Calculated properties

| Formula | Symmetry | lab value | Method | Superconducting transition temperature from isotropic Eliashberg theory [K] |
|---|---|---|---|---|
| AgMo6S8 | R-3 | superconducting temperature 9 K (Chevrel phase) | isotropic Eliashberg theory in PBEsol | 6.6 |
| NaPt3B (sodium platinum boride) | P6/mmm | - | isotropic Eliashberg theory in PBEsol | 0.0 |